Within hybrid DFT (HSE06), the (010) surface of Na4TlI5 (Immm) (13.2 Å film) is found to have an ionisation energy of 6.10 eV.